Calculated properties

crystal	space group	case	theory	remark	result
clean Mo(110) vs. amorphous SiO2 with 4.1 OH/nm²	-	initial uptake of Si(NCO)4 with no inhibitor, precursor pressure of 10 Pa	transition-state theory on optB88-vdW//r2SCAN+rVV10 (no better than guessing on published processes)	r2SCAN+rVV10 missed its lab check on sticking probabilities; first steps on ideal surfaces, not a film's selectivity; one patch of a glass that a learned potential made; the reference surface relaxed to a lower form; the slab has a lower form; this approach missed its lab check on selectivity; uptake on Mo(110) may be too high	log10 of the uptake rate on Mo(110) over that on SiO2 (150 °C) 9.3; log10 of the uptake rate on Mo(110) over that on SiO2 (250 °C) 9.1; log10 of the uptake rate on Mo(110) over that on SiO2 (350 °C) 8.8
monoclinic HfO2	P21/c	Mo on Hf's site, net spin 2 μB at charge 0 and 3 μB at charge -1	r2SCAN meta-GGA	such energies were too low in their lab check	vertical photoionization energy (electron release from charge -1) 2.52 eV
copper dialuminide	I4/mcm, no. 140	vacancy-mediated Al self-diffusion jump, jump vector (0.18, -0.5, 0) in fractional coordinates, jump length 3.19 Å	RPBE + a wind-force scattering model	the same calculation in r2SCAN missed its lab check	electron-wind coefficient K, the wind's effective charge times the resistivity (negative if pushed along the electron flow) (current along the jump) -133 μΩ cm
N_O point defect in a-HfO2 sandwiched by Ru(0001) contacts	-	mixed Hf/Ru site (3 Hf, 1 Ru), 1.4 Å from the electrode's outermost plane at interface 1, 10.5×10¹³ cm⁻²	r2SCAN meta-GGA	one site in one model; the defect moves or rebonds away from this site; includes a wider rearrangement of the stack; not checked against measurements	formation energy at the electrode's Fermi level (against N2 molecules and O2 molecules) 2.88 eV